Calculated properties

Calculations on a 2D sheet of PbBi2Te4 with HSEsol yield a computed band gap of 1.3 eV.